Relaxed structures from a DFT study of one H2 molecule in amorphous Y2O3

They can include metastable forms, forms that only their symmetry keeps from distorting, and reference structures, such as a clean host or a free molecule. Many lattices were held, and may come from another functional. Learned potentials proposed many of the starting structures, and made any amorphous part.

A cell of the film with one added H2 (2 H, 63 O and 42 Y atoms), relaxed in r2SCAN+rVV10:
107
Lattice="11.6058 -0.071 -0.1153 -0.0698 11.7476 0.0188 -0.1129 0.0181 11.4918" pbc="T T T"
O 7.754 8.781 0.041
O 4.128 9.555 0.015
O 3.981 0.802 0.094
O 5.114 6.99 0.143
Y 9.227 7.05 0.103
O 7.344 2.75 0.346
O 10.014 11.465 0.29
O 1.27 2.329 0.405
O 6.988 11.558 0.381
Y 2.994 7.708 0.5
Y 11.436 9.843 0.888
Y 8.723 1.189 1.158
Y 11.308 3.444 1.375
O 10.227 5.371 1.359
Y 5.083 10.952 1.495
Y 2.108 0.731 1.703
Y 7.978 4.487 1.805
O 1.337 8.45 1.757
Y 3.493 4.34 1.983
O 10.134 8.361 1.978
O 5.749 4.643 2.2
O 7.923 6.787 2.229
Y 5.77 6.99 2.199
O 3.547 6.594 2.318
Y 8.226 9.459 2.273
O 6.01 9.162 2.432
O 9.343 2.862 2.495
O 1.232 4.768 2.587
Y 0.025 6.729 2.699
O 3.32 11.133 2.908
O 0.504 11.16 2.894
O 3.103 2.284 2.964
O 8.886 11.615 3.08
O 0.103 2.368 3.523
O 5.894 11.698 3.487
Y 1.906 9.573 3.73
Y 10.862 0.452 4.145
O 8.006 4.538 4.165
O 3.643 4.585 4.29
O 1.358 7.403 4.328
Y 4.159 0.899 4.502
Y 1.806 3.443 4.457
O 10.462 6.171 4.545
O 5.824 6.671 4.534
Y 8.297 6.738 4.453
O 8.046 8.985 4.495
Y 7.548 0.883 4.574
Y 10.027 3.699 4.556
Y 5.833 4.284 4.556
Y 3.433 6.717 4.577
O 3.752 8.874 4.635
H 10.042 9.627 4.605
Y 5.754 9.656 4.618
H 10.758 9.755 4.851
O 9.33 1.838 5.321
O 5.857 2.159 5.338
O 2.929 2.121 5.914
O 1.268 9.645 5.927
Y 0.095 7.532 6.062
O 4.481 11.132 6.072
O 0.23 3.735 6.167
O 11.444 0.517 6.31
O 7.725 11.365 6.356
O 5.486 4.685 6.627
O 8.061 6.946 6.627
O 5.954 8.953 6.648
O 3.499 7.092 6.79
Y 8.314 9.062 6.864
Y 3.348 9.296 6.918
Y 5.906 6.75 6.986
Y 1.295 2.054 7.312
O 10.534 8.709 7.396
Y 9.157 1.101 7.49
Y 4.852 2.836 7.458
O 0.752 6.324 7.721
Y 0.222 10.607 7.743
Y 5.925 11.11 7.816
O 9.298 3.184 8.098
Y 11.042 4.487 8.169
O 3.051 3.735 8.37
Y 2.884 5.948 8.531
O 4.548 1.01 8.845
O 1.704 9.367 8.764
O 7.335 9.481 8.811
O 4.477 9.833 8.831
O 1.554 0.543 8.904
O 10.168 11.502 8.87
O 7.519 0.627 9.099
O 5.103 6.585 9.059
O 0.539 2.981 9.223
O 6.196 3.389 9.331
Y 0.042 7.687 9.426
O 10.234 5.855 9.712
Y 8.424 3.684 10.036
Y 2.935 10.945 10.001
Y 5.712 8.55 10.219
Y 2.655 2.583 10.251
O 1.899 6.805 10.309
Y 8.564 10.502 10.276
Y 11.404 0.99 10.362
Y 5.968 1.448 10.52
O 10.383 8.782 10.644
Y 5.524 5.088 10.653
O 7.64 5.436 11.149
O 9.922 2.488 11.21
O 3.686 4.117 11.307
O 1.162 11.255 11.472

A cell of the film with one added H2 (2 H, 63 O and 42 Y atoms), relaxed in r2SCAN+rVV10:
107
Lattice="11.6058 -0.071 -0.1153 -0.0698 11.7476 0.0188 -0.1129 0.0181 11.4918" pbc="T T T"
O 4.122 9.546 0.016
O 3.978 0.777 0.097
O 5.097 6.977 0.118
Y 9.194 7.069 0.141
O 7.73 8.793 0.052
O 7.372 2.764 0.348
O 9.998 11.453 0.292
O 1.286 2.337 0.404
O 6.99 11.579 0.394
Y 2.981 7.702 0.487
Y 11.428 9.843 0.875
Y 8.735 1.198 1.169
Y 11.326 3.442 1.397
O 10.227 5.367 1.357
Y 5.081 10.961 1.489
Y 2.106 0.739 1.701
O 1.335 8.458 1.745
Y 7.973 4.488 1.82
Y 3.513 4.338 1.98
O 10.127 8.377 1.995
O 5.757 4.655 2.223
O 7.926 6.795 2.215
Y 5.777 7.009 2.165
O 3.553 6.6 2.299
Y 8.241 9.514 2.301
O 6.022 9.179 2.436
O 9.34 2.864 2.526
O 1.242 4.779 2.593
Y 0.03 6.735 2.688
O 3.317 11.146 2.908
O 0.484 11.164 2.897
O 3.1 2.295 2.965
O 8.893 11.643 3.096
O 5.968 -0.023 3.464
O 0.113 2.372 3.537
Y 1.893 9.586 3.723
Y 10.861 0.467 4.154
O 8.01 4.576 4.156
O 3.65 4.602 4.294
O 1.362 7.411 4.31
Y 8.306 6.786 4.416
Y 4.161 0.922 4.496
Y 1.814 3.462 4.466
O 10.467 6.189 4.526
Y 3.438 6.74 4.546
O 5.821 6.708 4.513
O 8.06 9.022 4.496
Y 7.548 0.929 4.571
Y 10.026 3.732 4.568
Y 5.842 4.318 4.555
O 3.742 8.9 4.629
Y 5.747 9.687 4.61
O 5.855 2.19 5.333
O 9.321 1.877 5.361
O 2.932 2.136 5.919
O 1.232 9.646 5.909
Y 0.104 7.529 6.05
O 4.451 11.158 6.072
O 0.246 3.712 6.177
O 11.415 0.487 6.319
O 7.683 11.377 6.336
O 5.526 4.713 6.631
O 8.033 6.984 6.594
O 5.931 8.988 6.638
H 9.019 5.274 6.683
H 9.077 4.517 6.813
O 3.484 7.111 6.763
Y 8.304 9.091 6.843
Y 3.329 9.313 6.902
Y 5.882 6.792 6.962
Y 1.294 2.002 7.296
O 10.509 8.691 7.359
Y 9.15 1.045 7.504
Y 4.875 2.866 7.459
O 0.742 6.311 7.717
Y 0.204 10.572 7.75
Y 5.902 11.115 7.811
Y 11.091 4.436 8.173
O 9.429 3.012 8.275
O 3.115 3.789 8.399
Y 2.879 5.979 8.516
O 1.681 9.314 8.765
O 7.32 9.467 8.804
O 4.452 9.844 8.825
O 1.54 0.486 8.876
O 4.524 1.063 8.865
O 10.157 11.455 8.884
O 5.091 6.613 9.034
O 7.488 0.573 9.103
O 0.627 2.953 9.223
O 6.274 3.396 9.307
Y 0.012 7.641 9.428
O 10.201 5.777 9.695
Y 2.917 10.933 10.011
Y 8.494 3.724 10.091
Y 2.693 2.57 10.239
Y 5.698 8.553 10.208
O 1.867 6.767 10.319
Y 8.531 10.502 10.284
Y 11.4 1.001 10.351
Y 5.987 1.469 10.517
Y 5.535 5.088 10.601
O 10.375 8.745 10.653
O 7.618 5.465 11.17
O 9.954 2.483 11.262
O 3.77 4.045 11.328
O 1.146 11.267 11.469

A cell of the film with one added H2 (2 H, 63 O and 42 Y atoms), relaxed in r2SCAN+rVV10:
107
Lattice="11.6058 -0.071 -0.1153 -0.0698 11.7476 0.0188 -0.1129 0.0181 11.4918" pbc="T T T"
O 7.748 8.78 0.043
O 4.126 9.55 0.014
O 3.979 0.793 0.097
O 5.117 6.986 0.137
Y 9.214 7.052 0.125
O 7.356 2.747 0.345
O 10.012 11.454 0.287
O 1.278 2.325 0.402
O 6.991 11.56 0.381
Y 2.994 7.698 0.492
Y 11.437 9.834 0.879
Y 8.731 1.187 1.155
Y 11.317 3.436 1.38
O 10.235 5.363 1.359
Y 5.086 10.951 1.491
Y 2.108 0.729 1.701
O 1.341 8.445 1.746
Y 7.976 4.48 1.815
Y 3.51 4.337 1.988
O 10.14 8.36 1.989
O 5.757 4.644 2.224
O 7.931 6.783 2.224
Y 5.782 6.999 2.189
O 3.557 6.593 2.311
Y 8.249 9.485 2.298
O 6.025 9.17 2.436
O 9.343 2.856 2.504
O 1.242 4.763 2.587
Y 0.037 6.722 2.692
O 0.492 11.149 2.893
O 3.32 11.136 2.906
O 3.099 2.286 2.965
O 8.892 11.628 3.081
O 0.109 2.36 3.529
O 5.895 11.713 3.483
Y 1.902 9.572 3.722
Y 10.865 0.449 4.148
O 8.017 4.55 4.178
O 3.648 4.59 4.299
O 1.366 7.4 4.319
Y 8.32 6.761 4.437
Y 4.159 0.909 4.496
Y 1.81 3.45 4.46
O 10.476 6.161 4.537
O 5.83 6.687 4.532
O 8.067 9.012 4.493
Y 7.548 0.914 4.562
Y 10.033 3.702 4.556
Y 5.843 4.305 4.567
Y 3.442 6.726 4.566
O 3.751 8.886 4.63
Y 5.753 9.675 4.612
O 9.334 1.844 5.329
O 5.854 2.176 5.335
O 2.932 2.128 5.918
O 1.238 9.647 5.901
Y 0.096 7.533 6.049
O 4.463 11.146 6.07
O 0.235 3.725 6.171
O 11.436 0.508 6.309
O 7.698 11.386 6.341
O 5.497 4.7 6.644
O 8.069 6.997 6.586
O 5.943 8.975 6.64
O 3.5 7.103 6.777
Y 8.317 9.099 6.833
Y 3.338 9.305 6.907
Y 5.91 6.778 6.978
Y 1.295 2.034 7.307
O 10.521 8.716 7.359
Y 9.149 1.09 7.491
Y 4.842 2.84 7.453
O 0.746 6.324 7.714
Y 0.213 10.596 7.734
Y 5.913 11.114 7.811
O 9.337 3.145 8.129
Y 11.066 4.466 8.171
H 7.355 5.04 8.307
O 3.06 3.755 8.377
H 7.885 5.58 8.353
Y 2.884 5.964 8.519
O 1.693 9.347 8.751
O 7.327 9.477 8.802
O 4.464 9.838 8.825
O 1.545 0.519 8.892
O 4.527 1.024 8.852
O 10.16 11.488 8.867
O 7.506 0.611 9.096
O 5.084 6.607 9.052
O 0.566 2.966 9.225
O 6.195 3.373 9.329
Y 0.032 7.672 9.422
O 10.217 5.83 9.7
Y 2.928 10.941 10
Y 8.448 3.696 10.054
Y 2.671 2.583 10.249
Y 5.706 8.556 10.214
O 1.883 6.791 10.308
Y 8.553 10.494 10.276
Y 11.407 0.984 10.356
Y 5.97 1.449 10.518
Y 5.529 5.094 10.63
O 10.38 8.765 10.644
O 9.937 2.483 11.22
O 7.632 5.434 11.182
O 3.719 4.098 11.317
O 1.16 11.252 11.47

A cell of the film with one added H2 (2 H, 63 O and 42 Y atoms), relaxed in r2SCAN+rVV10:
107
Lattice="11.6058 -0.071 -0.1153 -0.0698 11.7476 0.0188 -0.1129 0.0181 11.4918" pbc="T T T"
O 4.134 9.559 0.023
O 3.983 0.803 0.101
O 5.107 6.993 0.137
Y 9.225 7.089 0.105
O 7.75 8.812 0.059
O 7.377 2.809 0.299
O 10.016 11.486 0.293
O 1.281 2.332 0.398
O 6.98 11.61 0.403
Y 2.993 7.713 0.498
Y 11.437 9.852 0.88
Y 8.73 1.222 1.152
O 10.237 5.389 1.331
Y 11.32 3.454 1.358
Y 5.09 10.941 1.505
Y 2.112 0.735 1.704
O 1.335 8.451 1.75
Y 8.014 4.53 1.793
Y 3.483 4.351 1.971
O 10.145 8.372 1.978
O 5.759 4.669 2.153
O 7.94 6.807 2.242
Y 5.778 6.994 2.187
H 6.165 2.476 2.255
O 3.549 6.601 2.316
Y 8.249 9.467 2.323
O 6.027 9.155 2.44
O 9.369 2.898 2.474
H 6.102 1.814 2.626
O 1.235 4.767 2.58
Y 0.025 6.731 2.692
O 0.491 11.146 2.898
O 3.312 11.129 2.906
O 3.114 2.28 2.963
O 8.882 11.635 3.079
O 0.111 2.351 3.516
O 5.882 11.618 3.548
Y 1.896 9.564 3.726
Y 10.864 0.445 4.148
O 8.004 4.537 4.152
O 3.651 4.579 4.269
O 1.359 7.389 4.322
Y 1.812 3.435 4.449
Y 4.144 0.867 4.527
Y 10.025 3.692 4.548
Y 5.835 4.257 4.533
O 10.46 6.158 4.537
O 5.826 6.678 4.526
Y 8.297 6.736 4.469
O 8.073 8.985 4.526
Y 7.537 0.854 4.591
Y 3.436 6.708 4.577
O 3.735 8.867 4.645
Y 5.748 9.608 4.633
O 9.319 1.833 5.314
O 5.847 2.135 5.359
O 2.923 2.115 5.909
O 1.227 9.64 5.906
Y 0.088 7.532 6.049
O 4.452 11.111 6.099
O 0.233 3.727 6.155
O 11.434 0.517 6.311
O 7.72 11.36 6.38
O 5.488 4.676 6.592
O 8.058 6.933 6.64
O 5.949 8.936 6.67
O 3.498 7.079 6.792
Y 8.309 9.057 6.872
Y 3.328 9.284 6.928
Y 5.904 6.733 6.992
Y 1.295 2.045 7.307
O 10.522 8.714 7.369
Y 9.148 1.106 7.496
Y 4.863 2.841 7.459
O 0.752 6.331 7.715
Y 0.207 10.604 7.736
Y 5.914 11.102 7.824
O 9.301 3.191 8.085
Y 11.053 4.483 8.146
O 3.052 3.734 8.362
Y 2.886 5.943 8.538
O 1.692 9.36 8.754
O 7.33 9.485 8.826
O 4.465 9.824 8.838
O 1.554 0.536 8.899
O 4.542 1.021 8.857
O 10.162 11.507 8.871
O 7.509 0.62 9.103
O 5.101 6.569 9.061
O 0.545 2.979 9.213
O 6.207 3.411 9.31
Y 0.04 7.679 9.42
O 10.225 5.838 9.694
Y 8.46 3.745 10.026
Y 2.935 10.948 10.006
Y 2.666 2.574 10.241
Y 5.713 8.545 10.216
O 1.889 6.804 10.312
Y 8.552 10.521 10.286
Y 11.407 0.997 10.356
Y 5.981 1.472 10.513
O 10.384 8.789 10.634
Y 5.537 5.082 10.669
O 7.644 5.489 11.144
O 9.937 2.507 11.194
O 3.691 4.108 11.3
O 1.165 11.259 11.471

A cell of the film with one added H2 (2 H, 63 O and 42 Y atoms), relaxed in r2SCAN+rVV10:
107
Lattice="11.6058 -0.071 -0.1153 -0.0698 11.7476 0.0188 -0.1129 0.0181 11.4918" pbc="T T T"
O 7.714 8.789 0.029
O 4.083 9.567 0
O 3.931 0.813 0.078
O 5.072 7.003 0.134
Y 9.186 7.061 0.086
O 7.29 2.758 0.329
O 9.968 11.471 0.278
O 1.213 2.325 0.39
O 6.936 11.57 0.352
Y 2.954 7.719 0.488
Y 11.391 9.844 0.865
Y 8.67 1.192 1.143
O 10.184 5.371 1.344
Y 11.255 3.44 1.358
Y 5.044 10.959 1.48
Y 2.059 0.725 1.684
O 1.292 8.449 1.737
Y 7.94 4.5 1.791
Y 3.452 4.355 1.954
O 10.103 8.356 1.959
O 5.715 4.662 2.158
O 7.885 6.801 2.222
Y 5.728 7.006 2.19
O 3.504 6.614 2.314
Y 8.209 9.458 2.292
O 5.983 9.178 2.424
O 9.29 2.863 2.478
O 1.186 4.763 2.564
Y -0.013 6.725 2.683
O 3.043 2.28 2.938
O 0.449 11.148 2.879
O 3.274 11.134 2.893
O 8.841 11.618 3.067
O 5.912 -0.031 3.451
O 0.053 2.36 3.509
Y 1.862 9.564 3.706
Y 10.819 0.445 4.133
O 7.961 4.547 4.152
O 3.633 4.573 4.194
O 1.322 7.389 4.318
Y 1.762 3.442 4.414
Y 8.258 6.748 4.445
Y 4.111 0.915 4.484
Y 9.975 3.698 4.542
Y 5.79 4.295 4.533
O 10.42 6.172 4.525
O 5.787 6.682 4.521
O 8.026 8.995 4.497
Y 7.499 0.891 4.559
Y 3.395 6.706 4.586
O 3.706 8.868 4.62
Y 5.702 9.667 4.603
O 9.279 1.837 5.306
O 5.813 2.176 5.331
O 2.878 2.15 5.895
O 1.178 9.659 5.876
Y 0.032 7.558 6.031
O 4.43 11.145 6.049
O 0.129 3.717 6.159
H 2.608 4.905 6.153
O 11.396 0.528 6.291
H 1.874 5.061 6.276
O 7.67 11.38 6.344
O 5.33 4.723 6.589
O 8.016 6.95 6.618
O 5.917 8.969 6.628
O 3.489 7.153 6.806
Y 8.263 9.079 6.836
Y 3.285 9.324 6.899
Y 5.861 6.77 6.98
Y 1.238 2.066 7.296
O 10.473 8.738 7.35
Y 9.1 1.118 7.476
Y 4.804 2.846 7.453
O 0.694 6.342 7.695
Y 0.16 10.622 7.715
Y 5.877 11.116 7.801
O 9.226 3.205 8.08
Y 10.974 4.501 8.151
O 3.006 3.734 8.379
Y 2.859 5.964 8.52
O 1.652 9.386 8.722
O 4.495 1.012 8.828
O 7.282 9.495 8.798
O 4.426 9.836 8.812
O 1.502 0.556 8.888
O 10.114 11.515 8.851
O 7.465 0.643 9.079
O 5.072 6.584 9.057
O 0.475 2.993 9.203
O 6.144 3.403 9.31
Y 0.004 7.7 9.403
O 10.196 5.875 9.701
Y 8.371 3.686 10.027
Y 2.887 10.955 9.978
Y 2.601 2.59 10.239
Y 5.67 8.56 10.207
Y 11.353 0.994 10.345
O 1.864 6.834 10.28
Y 8.513 10.509 10.264
Y 5.915 1.456 10.502
O 10.341 8.794 10.618
Y 5.485 5.094 10.658
O 7.605 5.443 11.137
O 9.868 2.49 11.194
O 3.63 4.138 11.277
O 1.117 11.252 11.45
